DFT results

Y2Rh2Cu (Immm) | PBEsol+SOC | density of states within about 0.2 eV of the Fermi energy 0.558 states/eV per atom
LaPt2Sn2 (I4/mmm) | GGA-PBEsol | density of states within about 0.2 eV of the Fermi energy 0.426 states/eV per atom | intraband plasma frequency ω_p (isotropic average) 5.308 eV | in-plane Drude plasma frequency 6.002 eV | direction-averaged ρλ 13.56 10⁻¹⁶ Ω m² | (ρλ)_ab 10.64 10⁻¹⁶ Ω m² | ρλ along the c-axis 30.07 10⁻¹⁶ Ω m²
Zr2NbVN4 (P3m1) | HSE06 (remark: doubtful: the average over energy may be far from the value at the Fermi level itself, and can even change the other way) | density of states within about 0.2 eV of the Fermi energy 0.232 states/eV per atom
orthorhombic AlBNP (Pmm2), -2.4% uniaxial strain along [001] | GGA-PBEsol | density of states within about 0.2 eV of the Fermi energy 0.159 states/eV per atom | mean magnitude of the group velocity on the Fermi surface 8.864 10⁵ m/s | intraband plasma frequency ω_p (isotropic average) 5.699 eV | direction-averaged ρλ 14.67 10⁻¹⁶ Ω m²
tetragonal LaAg4Zn2 (I4/mmm) | GGA-PBEsol | density of states within about 0.2 eV of the Fermi energy 0.471 states/eV per atom | VRH shear modulus G 27.63 GPa | Young's modulus (Voigt–Reuss–Hill average) 75.46 GPa | elastic stiffness constant C11 131.0 GPa | elastic stiffness constant C12 88.45 GPa | elastic stiffness constant C13 57.37 GPa
D022 VPd3 | LDA | density of states within about 0.2 eV of the Fermi energy 0.866 states/eV per atom | mean magnitude of the group velocity on the Fermi surface 2.861 10⁵ m/s | maximum site-projected spin moment 0.000 Bohr magnetons
SrNiGe2 (R-3m) | r²SCAN | density of states within about 0.2 eV of the Fermi energy 0.310 states/eV per atom | mean magnitude of the group velocity on the Fermi surface 6.946 10⁵ m/s | intraband plasma frequency ω_p (isotropic average) 4.551 eV | in-plane Drude plasma frequency 5.059 eV | Drude plasma energy ħω_p along the c axis 3.309 eV | direction-averaged ρλ 17.44 10⁻¹⁶ Ω m²
orthorhombic Ge2Sn4SiC (Amm2), +1.6% uniaxial strain along [100], other dimensions held | HSE06 | density of states within about 0.2 eV of the Fermi energy 0.112 states/eV per atom | strain-induced change in total energy 1.983 meV/atom | uniaxial stress σ (positive in tension) 1.595 GPa
orthorhombic Sc2HfN (Immm), +2.4% biaxial strain in the (001) plane | r²SCAN | density of states within about 0.2 eV of the Fermi energy 0.721 states/eV per atom | mean magnitude of the group velocity on the Fermi surface 2.821 10⁵ m/s | strain-induced change in total energy 17.34 meV/atom | mean biaxial stress (tension positive) 6.303 GPa
Ni2CuSn (I-4m2) | BLYP | density of states within about 0.2 eV of the Fermi energy 0.683 states/eV per atom | mean magnitude of the group velocity on the Fermi surface 4.815 10⁵ m/s
tetragonal Zr4CuAg (P4/mmm), on the lattice of Zr4AuAg | rMS-RPBEl | density of states within about 0.2 eV of the Fermi energy 0.644 states/eV per atom
A15 Ta3Au | SCAN | density of states within about 0.2 eV of the Fermi energy 1.365 states/eV per atom